First-principles data

DFT (r2SCAN) predicts that Co2VSi3 in R3m, #160 has a density of states within about 0.2 eV of the Fermi level of 0.409 states/eV per atom.
hybrid DFT (HSE06) gives Nb2TiC2 (110) in C2/c, #15 (8.9 Å slab) a density of states within about 0.2 eV of the Fermi level of 0.314 states/eV per atom.
HSE12s predicts that Ta3B2 (101) in P4/mbm, #127 (5.8 Å slab) has a density of states within about 0.2 eV of the Fermi level of 0.395 states/eV per atom.
mBEEF predicts that Zr3S (110) in I-4, #82 (15.2 Å slab) has a density of states within about 0.2 eV of the Fermi level of 0.839 states/eV per atom.
r2SCAN+SOC gives Cu2Pt2Y (100) in I4/mmm, #139 (7.5 Å slab) a density of states within about 0.2 eV of the Fermi level of 0.336 states/eV per atom.
DFT (r2SCAN) predicts that AgScGe (10-10) in P-62m, #189 (19.7 Å slab) has a density of states within about 0.2 eV of the Fermi level of 0.317 states/eV per atom.
DFT-PBEsol predicts that ZrHf2N in Cmmm, #65 has a density of states within about 0.2 eV of the Fermi level of 0.443 states/eV per atom, a mean Fermi velocity of 4.078 10⁵ m/s, a shear modulus (Hill average) of 71.70 GPa, a Young's modulus (Hill average) of 184.6 GPa, a Poisson's ratio (Hill average) of 0.287 and a longitudinal speed of sound in a polycrystal of 4.638 km/s.
hybrid DFT (HSE06) gives Zr3GeO (100) in Cmcm, #63 (5.3 Å slab) a density of states within about 0.2 eV of the Fermi level of 0.389 states/eV per atom.
hybrid DFT (HSE06) predicts that Al4NiPtRu2 (110) in P4/mmm, #123 (10.6 Å slab) (remark: doubtful) has a density of states within about 0.2 eV of the Fermi level of 0.297 states/eV per atom.
DFT (r2SCAN) gives the (001) surface of Nb8Fe in Fmmm (6.8 Å film) a density of states within about 0.2 eV of the Fermi level of 1.091 states/eV per atom, a spin polarisation near the Fermi level of 4.01 % and a largest spin moment on one atom of 2.297 μB.
DFT (LDA) gives a (010) film of Al5Fe6Mn (approx. thickness: 12 Å, orientation: {110} (parent cubic basis), substitution: Ga for outermost Al) a density of states within about 0.2 eV of the Fermi level of 1.181 states/eV per atom, a spin polarisation near the Fermi level of -12.52 % and a largest spin moment on one atom of 1.886 μB.
HISS predicts that CuRhTi6 (100) in I4/mmm, #139 (6.4 Å slab) has a density of states within about 0.2 eV of the Fermi level of 0.490 states/eV per atom.
DFT-PBEsol gives the (100) surface of ZrMnPt2 in I4/mmm (12.0 Å film) a density of states within about 0.2 eV of the Fermi level of 0.847 states/eV per atom, a spin polarisation near the Fermi level of -33.04 % and a largest spin moment on one atom of 4.191 μB.
DFT (LDA) predicts that SnAg4Sb (101) in P4/mmm, #123 (13.6 Å slab) (remark: doubtful) has a density of states within about 0.2 eV of the Fermi level of 0.349 states/eV per atom.
WC gives SnGaHf4N2 (11-20) in P-6m2, #187 (4.8 Å slab) a density of states within about 0.2 eV of the Fermi level of 0.594 states/eV per atom.
HISS predicts that Cu3NiCo (11-20) in R3m, #160 (7.4 Å slab) has a density of states within about 0.2 eV of the Fermi level of 0.297 states/eV per atom, a spin polarisation near the Fermi level of 3.89 % and a largest spin moment on one atom of 1.982 μB.
hybrid DFT (HSE06) gives Cu4Ni (101) in I4/mmm, #139 (7.4 Å slab) a density of states within about 0.2 eV of the Fermi level of 0.348 states/eV per atom.
HISS gives the (100) surface of NiCu3 in I4/mmm (3.6 Å film) a density of states within about 0.2 eV of the Fermi level of 0.367 states/eV per atom.
DFT-PBEsol gives SnGaCu2La (100) in P4/nmm, #129 (8.7 Å slab) a density of states within about 0.2 eV of the Fermi level of 0.723 states/eV per atom.
DFT (r2SCAN) gives the (110) surface of Ba2Ca3Ag2 in C2/m (4.2 Å film) a density of states within about 0.2 eV of the Fermi level of 0.965 states/eV per atom.
WC predicts that Pd12Mo (001) in Im-3, #204 (11.0 Å slab) has a density of states within about 0.2 eV of the Fermi level of 1.090 states/eV per atom.
TASK gives the (010) surface of PtNiGe2 in P21/m (9.0 Å film) a density of states within about 0.2 eV of the Fermi level of 0.438 states/eV per atom.
DFT (r2SCAN) gives a (100) film of Ni2Pt6Nb (around 11 Å in thickness, indices relative to the ordered structure's axes, outermost Pt exchanged for Au) a density of states within about 0.2 eV of the Fermi level of 0.773 states/eV per atom.
hybrid DFT (HSE06) predicts that Zr4C2TeSe in P-6m2 has a density of states within about 0.2 eV of the Fermi level of 0.179 states/eV per atom.
DFT-PBEsol predicts that Ni6SiS2 in I4mm, #107 has a density of states within about 0.2 eV of the Fermi level of 0.572 states/eV per atom, a shear modulus (Hill average) of 71.78 GPa, a Young's modulus (Hill average) of 189.0 GPa, an elastic constant C11 of 248.1 GPa, an elastic constant C12 of 135.3 GPa and an elastic constant C13 of 124.1 GPa.
DFT-PBEsol gives RbFrO4 (010) in C2/m, #12 (4.3 Å slab) a density of states within about 0.2 eV of the Fermi level of 1.826 states/eV per atom.
DFT-PBEsol predicts that CuAg5 (110) in P4/mmm, #123 (6.0 Å slab) (remark: doubtful) has a density of states within about 0.2 eV of the Fermi level of 0.355 states/eV per atom.
DFT-PBEsol predicts that the (100) surface of Pd2Te2SeS in P21 (18.3 Å film) has a density of states within about 0.2 eV of the Fermi level of 0.334 states/eV per atom.
DFT-PBEsol gives a (001) film of InY5Te4 (around 9 Å in thickness, indices relative to the ordered structure's axes, outermost In exchanged for Al) a density of states within about 0.2 eV of the Fermi level of 0.429 states/eV per atom.
DFT (r2SCAN) predicts that the (11-20) surface of TiVN in P3m1 (8.7 Å film) has a density of states within about 0.2 eV of the Fermi level of 0.535 states/eV per atom, a spin polarisation near the Fermi level of 12.24 % and a largest spin moment on one atom of 1.410 μB.
hybrid DFT (HSE06) predicts that Al2Fe3 in Fdd2, #43 has a density of states within about 0.2 eV of the Fermi level of 0.264 states/eV per atom, a spin polarisation near the Fermi level of -61.47 % and a largest spin moment on one atom of 2.809 μB.
optPBE-vdW predicts that the (100) surface of HfRh2Al5 in I4/mmm (8.1 Å film) has a density of states within about 0.2 eV of the Fermi level of 0.588 states/eV per atom.